Calculated properties

formula	case	method	remark	result
shorted FeCAP made of (001)-oriented Pca21 Hf0.5Zr0.5O2 and (0001)-oriented, boron-terminated TiB2 electrodes	ferroelectric: ordered alloy, 8 cation layers, single domain, electrodes: AlB2-type TiB2 strained to the ferroelectric, interfaces: abrupt, polarization reference: cubic fluorite	r2SCAN+rVV10	the same calculation in HSE06 missed its lab check	electron barrier (interface that the polarization points toward) 3.01 eV; hole barrier (interface that the polarization points toward) 1.66 eV
capacitor at V = 0 (film: wurtzite AlN (0001), both electrodes: TiN (111) with Ti termination)	8 cation planes thick, rock-salt TiN strained to fit the film, abrupt single-domain model, with 1 N added for each outermost cation at its top interface, polarized toward the top interface	r2SCAN+rVV10	the same calculation in HSE06 missed its lab check	electron barrier (interface that the polarization points away from) 2.19 eV; electron barrier (interface that the polarization points toward) 3.10 eV; hole barrier (interface that the polarization points away from) 2.76 eV; hole barrier (interface that the polarization points toward) 1.85 eV